RhPd$_{6}$Au (P4/mmm, tetragonal) by r²SCAN -> plasma frequency ω$_{p}$ 4.89 eV, root mean square (RMS) electron velocity on the Fermi surface 3.62 ×10⁵ m/s, resistivity–mean free path product (ρλ) 9.61 ×10⁻¹⁶ Ω m², min. plasma freq. 4.26 eV, Drude plasma energy (maximum over directions) 5.18 eV, figure of merit ρλ along the optimal transport axis 8.41 ×10⁻¹⁶ Ω m²
MgZnGa2 (Pnma) by r²SCAN -> plasma frequency ω$_{p}$ 5.61 eV, root mean square (RMS) electron velocity on the Fermi surface 9.14 ×10⁵ m/s, resistivity–mean free path product (ρλ) 15.1 ×10⁻¹⁶ Ω m², min. plasma freq. 3.96 eV, Drude plasma energy (maximum over directions) 6.28 eV, figure of merit ρλ along the optimal transport axis 12.2 ×10⁻¹⁶ Ω m²
NaPbIn$_{2}$I$_{6}$ (R3, rhombohedral) by r2SCAN+rVV10 -> plasma frequency ω$_{p}$ 1.49 eV, root mean square (RMS) electron velocity on the Fermi surface 3.18 ×10⁵ m/s, resistivity–mean free path product (ρλ) 76.3 ×10⁻¹⁶ Ω m², min. plasma freq. 0.88 eV, Drude plasma energy (maximum over directions) 1.71 eV, figure of merit ρλ along the optimal transport axis 60.8 ×10⁻¹⁶ Ω m²
U$_{4}$Tc$_{7}$Si$_{6}$ (Im$\bar{3}$m, cubic) by r²SCAN -> plasma frequency ω$_{p}$ 2.27 eV, root mean square (RMS) electron velocity on the Fermi surface 2.77 ×10⁵ m/s, resistivity–mean free path product (ρλ) 31.1 ×10⁻¹⁶ Ω m², transport spin polarization P$_{t}$ -59 %
LaPtPO (P4/nmm, tetragonal) by r²SCAN -> plasma frequency ω$_{p}$ 4.38 eV, root mean square (RMS) electron velocity on the Fermi surface 6.48 ×10⁵ m/s, resistivity–mean free path product (ρλ) 16.7 ×10⁻¹⁶ Ω m², min. plasma freq. 0.49 eV, Drude plasma energy (maximum over directions) 5.35 eV, figure of merit ρλ along the optimal transport axis 11.2 ×10⁻¹⁶ Ω m²
Ba$_{2}$Bi$_{4}$Sb (I4/mmm, tetragonal) by r2SCAN+rVV10 -> plasma frequency ω$_{p}$ 5.13 eV, root mean square (RMS) electron velocity on the Fermi surface 7.91 ×10⁵ m/s, resistivity–mean free path product (ρλ) 15.9 ×10⁻¹⁶ Ω m², min. plasma freq. 4.18 eV, Drude plasma energy (maximum over directions) 5.54 eV, figure of merit ρλ along the optimal transport axis 13.7 ×10⁻¹⁶ Ω m²
Fe$_{2}$C$_{2}$N$_{3}$H$_{3}$F$_{5}$ (C2/c, monoclinic) by r²SCAN -> plasma frequency ω$_{p}$ 0.62 eV, root mean square (RMS) electron velocity on the Fermi surface 1.05 ×10⁵ m/s, resistivity–mean free path product (ρλ) 143 ×10⁻¹⁶ Ω m², min. plasma freq. 0.03 eV, Drude plasma energy (maximum over directions) 0.84 eV, figure of merit ρλ along the optimal transport axis 78.2 ×10⁻¹⁶ Ω m²
Ba$_{8}$Ir$_{2}$Au (C2/m, monoclinic) by r²SCAN -> plasma frequency ω$_{p}$ 1.81 eV, root mean square (RMS) electron velocity on the Fermi surface 3.00 ×10⁵ m/s, resistivity–mean free path product (ρλ) 48.0 ×10⁻¹⁶ Ω m², min. plasma freq. 1.57 eV, Drude plasma energy (maximum over directions) 1.96 eV, figure of merit ρλ along the optimal transport axis 42.9 ×10⁻¹⁶ Ω m²
Ni$_{3}$AsS (Pmc2$_{1}$, orthorhombic) by r²SCAN -> plasma frequency ω$_{p}$ 3.12 eV, root mean square (RMS) electron velocity on the Fermi surface 2.63 ×10⁵ m/s, resistivity–mean free path product (ρλ) 15.2 ×10⁻¹⁶ Ω m², min. plasma freq. 2.35 eV, Drude plasma energy (maximum over directions) 4.10 eV, figure of merit ρλ along the optimal transport axis 9.59 ×10⁻¹⁶ Ω m²
Y$_{3}$NiIr$_{2}$In$_{3}$ (P$\bar{6}$2m, hexagonal) by r²SCAN -> plasma frequency ω$_{p}$ 3.76 eV, root mean square (RMS) electron velocity on the Fermi surface 4.55 ×10⁵ m/s, resistivity–mean free path product (ρλ) 17.6 ×10⁻¹⁶ Ω m², min. plasma freq. 2.87 eV, Drude plasma energy (maximum over directions) 5.10 eV, figure of merit ρλ along the optimal transport axis 10.5 ×10⁻¹⁶ Ω m²
Ba$_{3}$AlSn$_{3}$ (C2/m, monoclinic) by r²SCAN -> plasma frequency ω$_{p}$ 1.13 eV, root mean square (RMS) electron velocity on the Fermi surface 2.61 ×10⁵ m/s, resistivity–mean free path product (ρλ) 113 ×10⁻¹⁶ Ω m², min. plasma freq. 0.67 eV, Drude plasma energy (maximum over directions) 1.59 eV, figure of merit ρλ along the optimal transport axis 64.1 ×10⁻¹⁶ Ω m²
V3MoB4 (Pmm2) by r²SCAN -> plasma frequency ω$_{p}$ 4.66 eV, root mean square (RMS) electron velocity on the Fermi surface 4.48 ×10⁵ m/s, resistivity–mean free path product (ρλ) 10.8 ×10⁻¹⁶ Ω m², min. plasma freq. 3.85 eV, Drude plasma energy (maximum over directions) 5.56 eV, figure of merit ρλ along the optimal transport axis 8.01 ×10⁻¹⁶ Ω m²
SrCa$_{3}$Pt$_{8}$ (R3m, rhombohedral) by r²SCAN -> plasma frequency ω$_{p}$ 4.42 eV, root mean square (RMS) electron velocity on the Fermi surface 4.66 ×10⁵ m/s, resistivity–mean free path product (ρλ) 12.9 ×10⁻¹⁶ Ω m², min. plasma freq. 4.37 eV, Drude plasma energy (maximum over directions) 4.51 eV, figure of merit ρλ along the optimal transport axis 12.6 ×10⁻¹⁶ Ω m²
V$_{2}$W$_{7}$ (P$\bar{3}$m1, trigonal) by r²SCAN -> plasma frequency ω$_{p}$ 6.27 eV, root mean square (RMS) electron velocity on the Fermi surface 7.84 ×10⁵ m/s, resistivity–mean free path product (ρλ) 10.5 ×10⁻¹⁶ Ω m², min. plasma freq. 6.02 eV, Drude plasma energy (maximum over directions) 6.40 eV, figure of merit ρλ along the optimal transport axis 10.3 ×10⁻¹⁶ Ω m²
Ho$_{2}$Co$_{12}$P$_{7}$ (P$\bar{6}$, hexagonal) by r²SCAN -> plasma frequency ω$_{p}$ 1.44 eV, root mean square (RMS) electron velocity on the Fermi surface 1.51 ×10⁵ m/s, resistivity–mean free path product (ρλ) 37.9 ×10⁻¹⁶ Ω m², min. plasma freq. 1.14 eV, Drude plasma energy (maximum over directions) 1.91 eV, figure of merit ρλ along the optimal transport axis 20.6 ×10⁻¹⁶ Ω m²
FeCo4Pt3 (Immm) by r²SCAN -> plasma frequency ω$_{p}$ 5.14 eV, root mean square (RMS) electron velocity on the Fermi surface 4.59 ×10⁵ m/s, resistivity–mean free path product (ρλ) 11.4 ×10⁻¹⁶ Ω m², min. plasma freq. 4.67 eV, Drude plasma energy (maximum over directions) 5.58 eV, figure of merit ρλ along the optimal transport axis 9.56 ×10⁻¹⁶ Ω m²
TlCoMnSe3 (P21/m) by r²SCAN -> plasma frequency ω$_{p}$ 0.39 eV, root mean square (RMS) electron velocity on the Fermi surface 1.18 ×10⁵ m/s, resistivity–mean free path product (ρλ) 433 ×10⁻¹⁶ Ω m², min. plasma freq. 0.19 eV, Drude plasma energy (maximum over directions) 0.57 eV, figure of merit ρλ along the optimal transport axis 225 ×10⁻¹⁶ Ω m²
Ba$_{2}$Pt$_{4}$AgGe$_{3}$ (P$\bar{4}$m2, tetragonal) by r²SCAN -> plasma frequency ω$_{p}$ 4.09 eV, root mean square (RMS) electron velocity on the Fermi surface 5.24 ×10⁵ m/s, resistivity–mean free path product (ρλ) 16.0 ×10⁻¹⁶ Ω m², min. plasma freq. 2.96 eV, Drude plasma energy (maximum over directions) 4.55 eV, figure of merit ρλ along the optimal transport axis 12.8 ×10⁻¹⁶ Ω m²
V$_{2}$MnRh$_{9}$ (P4/mmm, tetragonal) by r²SCAN -> plasma frequency ω$_{p}$ 4.59 eV, root mean square (RMS) electron velocity on the Fermi surface 3.79 ×10⁵ m/s, resistivity–mean free path product (ρλ) 10.1 ×10⁻¹⁶ Ω m², min. plasma freq. 3.53 eV, Drude plasma energy (maximum over directions) 5.04 eV, figure of merit ρλ along the optimal transport axis 8.37 ×10⁻¹⁶ Ω m²
La$_{2}$Ag$_{4}$InSn$_{3}$ (P$\bar{4}$m2, tetragonal) by r²SCAN -> plasma frequency ω$_{p}$ 3.85 eV, root mean square (RMS) electron velocity on the Fermi surface 5.95 ×10⁵ m/s, resistivity–mean free path product (ρλ) 20.8 ×10⁻¹⁶ Ω m², min. plasma freq. 2.88 eV, Drude plasma energy (maximum over directions) 4.25 eV, figure of merit ρλ along the optimal transport axis 17.1 ×10⁻¹⁶ Ω m²
La$_{2}$ZnGe$_{3}$ (Fmmm, orthorhombic) by r²SCAN -> plasma frequency ω$_{p}$ 3.07 eV, root mean square (RMS) electron velocity on the Fermi surface 4.66 ×10⁵ m/s, resistivity–mean free path product (ρλ) 27.2 ×10⁻¹⁶ Ω m², min. plasma freq. 2.29 eV, Drude plasma energy (maximum over directions) 3.44 eV, figure of merit ρλ along the optimal transport axis 22.8 ×10⁻¹⁶ Ω m²
ScMg$_{3}$Zn$_{4}$ (I4/mmm, tetragonal) by r²SCAN -> plasma frequency ω$_{p}$ 5.86 eV, root mean square (RMS) electron velocity on the Fermi surface 8.04 ×10⁵ m/s, resistivity–mean free path product (ρλ) 12.4 ×10⁻¹⁶ Ω m², min. plasma freq. 5.77 eV, Drude plasma energy (maximum over directions) 6.04 eV, figure of merit ρλ along the optimal transport axis 12.2 ×10⁻¹⁶ Ω m²
HoCoC (P4$_{2}$/mmc, tetragonal) by r²SCAN -> plasma frequency ω$_{p}$ 0.96 eV, root mean square (RMS) electron velocity on the Fermi surface 1.51 ×10⁵ m/s, resistivity–mean free path product (ρλ) 85.5 ×10⁻¹⁶ Ω m², min. plasma freq. 0.84 eV, Drude plasma energy (maximum over directions) 1.01 eV, figure of merit ρλ along the optimal transport axis 80.5 ×10⁻¹⁶ Ω m²
MnFe (P$\bar{3}$m1, trigonal) by r²SCAN -> plasma frequency ω$_{p}$ 3.51 eV, root mean square (RMS) electron velocity on the Fermi surface 2.62 ×10⁵ m/s, resistivity–mean free path product (ρλ) 12.7 ×10⁻¹⁶ Ω m², min. plasma freq. 2.58 eV, Drude plasma energy (maximum over directions) 3.89 eV, figure of merit ρλ along the optimal transport axis 11.3 ×10⁻¹⁶ Ω m²
Zr$_{2}$TiTe$_{4}$ (C2/m, monoclinic) by r2SCAN+rVV10 -> plasma frequency ω$_{p}$ 1.89 eV, root mean square (RMS) electron velocity on the Fermi surface 2.62 ×10⁵ m/s, resistivity–mean free path product (ρλ) 40.3 ×10⁻¹⁶ Ω m², min. plasma freq. 1.39 eV, Drude plasma energy (maximum over directions) 2.26 eV, figure of merit ρλ along the optimal transport axis 31.1 ×10⁻¹⁶ Ω m²
Mg3TcN4 (Pmn21) by r²SCAN -> plasma frequency ω$_{p}$ 0.48 eV, root mean square (RMS) electron velocity on the Fermi surface 0.65 ×10⁵ m/s, resistivity–mean free path product (ρλ) 161 ×10⁻¹⁶ Ω m², min. plasma freq. 0.31 eV, Drude plasma energy (maximum over directions) 0.62 eV, figure of merit ρλ along the optimal transport axis 96.9 ×10⁻¹⁶ Ω m²
Zr$_{2}$PdCu (Amm2, orthorhombic) by r²SCAN -> plasma frequency ω$_{p}$ 2.76 eV, root mean square (RMS) electron velocity on the Fermi surface 2.79 ×10⁵ m/s, resistivity–mean free path product (ρλ) 19.8 ×10⁻¹⁶ Ω m², min. plasma freq. 2.36 eV, Drude plasma energy (maximum over directions) 3.30 eV, figure of merit ρλ along the optimal transport axis 15.0 ×10⁻¹⁶ Ω m²
K$_{2}$Ce$_{2}$PuS$_{6}$ (C2/m, monoclinic) by r2SCAN+rVV10 -> plasma frequency ω$_{p}$ 0.17 eV, root mean square (RMS) electron velocity on the Fermi surface 0.14 ×10⁵ m/s, resistivity–mean free path product (ρλ) 261 ×10⁻¹⁶ Ω m², min. plasma freq. 0.03 eV, Drude plasma energy (maximum over directions) 0.23 eV, figure of merit ρλ along the optimal transport axis 143 ×10⁻¹⁶ Ω m²
Ca$_{2}$GaBiP (P2$_{1}$/m, monoclinic) by r2SCAN+rVV10 -> plasma frequency ω$_{p}$ 2.17 eV, root mean square (RMS) electron velocity on the Fermi surface 3.50 ×10⁵ m/s, resistivity–mean free path product (ρλ) 39.4 ×10⁻¹⁶ Ω m², min. plasma freq. 1.50 eV, Drude plasma energy (maximum over directions) 2.77 eV, figure of merit ρλ along the optimal transport axis 26.9 ×10⁻¹⁶ Ω m²
LaRu$_{2}$Si$_{2}$N (I4/mmm, tetragonal) by r²SCAN -> plasma frequency ω$_{p}$ 2.73 eV, root mean square (RMS) electron velocity on the Fermi surface 4.54 ×10⁵ m/s, resistivity–mean free path product (ρλ) 33.0 ×10⁻¹⁶ Ω m², min. plasma freq. 2.70 eV, Drude plasma energy (maximum over directions) 2.77 eV, figure of merit ρλ along the optimal transport axis 30.6 ×10⁻¹⁶ Ω m²
MgPdAgAl (F$\bar{4}$3m, cubic) by r²SCAN -> plasma frequency ω$_{p}$ 8.23 eV, root mean square (RMS) electron velocity on the Fermi surface 12.1 ×10⁵ m/s, resistivity–mean free path product (ρλ) 8.83 ×10⁻¹⁶ Ω m²
Pd14GaAl (P4/mmm) by r²SCAN -> plasma frequency ω$_{p}$ 4.74 eV, root mean square (RMS) electron velocity on the Fermi surface 3.57 ×10⁵ m/s, resistivity–mean free path product (ρλ) 9.36 ×10⁻¹⁶ Ω m², min. plasma freq. 4.39 eV, Drude plasma energy (maximum over directions) 4.90 eV, figure of merit ρλ along the optimal transport axis 8.94 ×10⁻¹⁶ Ω m²